{"formula": "pristine GaAs (110) facet", "case": "Si atom (in Cl5Si2; bonded to 2 Cl and Si, and to As of the surface) of reacted Si2Cl6 (split into Cl5Si2 (on As) and Cl (on Ga)), adsorbate coverage of 0.74 per nm²", "xc": "PBEsol ΔSCF on r²SCAN+rVV10 geometries", "remark": "its lab check passed, but had no case like this; other products may be lower", "core-level Si 2p3/2 binding energy (from the vacuum level of the adsorbate-free surface, calibrated to one measured line) [eV]": 106.85}
{"formula": "pristine rutile TiO₂(110)", "case": "Si atom (in Cl3Si; bonded to 3 Cl, and to Ti of the surface) of the adsorbed product of the step Si2Cl6 → SiCl3* + SiCl3* (SiCl3 = trichlorosilyl), adsorbate coverage of 0.87 per nm²", "xc": "PBEsol ΔSCF on r²SCAN+rVV10 geometries", "remark": "its lab check passed, but had no case like this; the product may have lower forms", "core-level Si 2p3/2 binding energy (from the vacuum level of the adsorbate-free surface, calibrated to one measured line) [eV]": 106.89}
{"formula": "bare β-Si3N4(0001)", "case": "surface Si atom (bonded to 3 N, and to F of the adsorbate; 0.4 Å below the adsorbate-free surface's top heavy atom) beside reacted BF3 (split into BF2 (on N and Si) and F (on Si)), coverage 0.67 per nm²", "xc": "r²SCAN ΔSCF on r²SCAN+rVV10 geometries", "remark": "its lab check passed, but had no case like this; the surface is metastable, as it has a lower form; other products may be lower", "core-level Si 2p3/2 binding energy (from the vacuum level of the adsorbate-free surface, calibrated to one measured line) [eV]": 107.65, "core-level Si 2p3/2 binding-energy shift (relative to the substrate's own line) [eV]": 0.84, "initial-state part of the Si 2p3/2 shift (relative to the substrate's own line) [eV]": 0.67, "final-state (screening) part of the Si 2p3/2 shift (relative to the substrate's own line) [eV]": 0.17}
{"formula": "amorphous HfO₂ surface with OH at an areal density of 6.7 nm⁻²", "case": "Si atom (in a molecule with no bond to the surface; bonded to N and 3 C; one of 2 alike) of intact adsorbed SiMe3(NHSiMe3), adsorbate coverage of 0.84 per nm²", "xc": "r²SCAN ΔSCF on r²SCAN+rVV10 geometries", "remark": "its lab check passed, but had no case like this; one small patch, and a learned potential made the glass", "core-level Si 2p3/2 binding energy (from the vacuum level of the adsorbate-free surface, calibrated to one measured line) [eV]": 105.47}
{"formula": "Ru(0001), with a quarter layer of O in hcp hollows (2×2)", "case": "Si atom (in CH3ClSi; bonded to C and Cl, and to O and Ru of the surface) of reacted SiMeCl3 (split into CH3ClSi (on O and Ru) and 2 × Cl (on Ru)), coverage 0.99 per nm²", "xc": "r²SCAN ΔSCF on r²SCAN+rVV10 geometries", "remark": "its lab check passed, but had no case like this; other products may be lower", "core-level Si 2p3/2 binding energy (from the Fermi level, calibrated to one measured line) [eV]": 100.28}
{"formula": "clean 4H-SiC (11-20)", "case": "surface Si atom (bonded to H and 3 C; level with the adsorbate-free surface's top heavy atom) beside reacted PH3 (split into PH2 (on C) and H (on Si)), adsorbate coverage of 0.93 per nm²", "xc": "PBEsol ΔSCF on r²SCAN+rVV10 geometries", "remark": "its lab check passed, but had no case like this; other products may be lower", "core-level Si 2p3/2 binding energy (from the vacuum level of the adsorbate-free surface, calibrated to one measured line) [eV]": 105.40, "core-level Si 2p3/2 binding-energy shift (relative to the substrate's own line) [eV]": -0.16}
{"formula": "(OH + H)/Si(100)-(2×1) (one pair per dimer, all OH on one side of the row)", "case": "surface Si atom (bonded to O and 2 Si, and to C of the adsorbate; 1.4 Å below the adsorbate-free surface's top heavy atom) beside reacted CH2 (inserted into a surface Si-Si bond), adsorbate coverage of 0.85 per nm²", "xc": "PBEsol ΔSCF on r²SCAN+rVV10 geometries", "remark": "the surface is metastable, as it has a lower form; other products may be lower", "core-level Si 2p3/2 binding energy (from the vacuum level of the adsorbate-free surface, calibrated to one measured line) [eV]": 104.73, "core-level Si 2p3/2 binding-energy shift (relative to the substrate's own line) [eV]": 1.02}
{"formula": "bare CoSi2(111), ending in a Si-Co-Si trilayer", "case": "surface Si atom (bonded to 3 Co and 2 Si, and to Cl of the adsorbate; 0.1 Å below the adsorbate-free surface's top heavy atom; one of 2 alike) beside intact adsorbed SnCl4, coverage 0.91 per nm²", "xc": "r²SCAN ΔSCF on r²SCAN+rVV10 geometries", "remark": "its lab check passed, but had no case like this; partly dissociated, with a bond stretched by over 18%; at best metastable, as a reacted form is lower", "core-level Si 2p3/2 binding energy (from the Fermi level, calibrated to one measured line) [eV]": 99.34, "core-level Si 2p3/2 binding-energy shift (relative to the substrate's own line) [eV]": -0.05, "initial-state part of the Si 2p3/2 shift (relative to the substrate's own line) [eV]": 0.15, "final-state (screening) part of the Si 2p3/2 shift (relative to the substrate's own line) [eV]": -0.20}